DFT results

NbWS4 [R3m], neutral S vacancy (site 1 of 4), 24-atom cell by PBE+D3(BJ) → mean outward shift of the defect site's first shell of neighbours -0.032 Å, largest shift of a host atom 0.037 Å
AlIn3SbAs3 [R3m, #160], neutral Al-on-In antisite defect, 32-atom cell by DFT (PBEsol) → mean outward shift of the defect site's first shell of neighbours -0.136 Å, largest shift of a host atom 0.147 Å